Calculated properties

compound	symmetry	functional	result
RbCaI$_3$	Pnma	PET-OMAD-S+D3(BJ) (machine-learned potential)	formation energy per atom -1.93 eV/atom
fluorite titania	Fm$\bar{3}$m	Buckingham (force field)	ΔE (vs. Pnma phase) -150.3 meV atom⁻¹